HSE06 hybrid DFT gives Ti₈Si₂C₃N (space group Cm) ([001], [010] shear strain component = +3%) a N(E) within ~0.4 eV of E_F of 0.322 states/eV per atom, a strain energy of 5.686 meV/atom and a σ_shear of 4.908 GPa.
SOGGA predicts that MnAg₃ (space group P4/mmm) ([110], [001] shear strain component = +3.6%) has a total magnetic moment per atom of 0.00 μB/atom.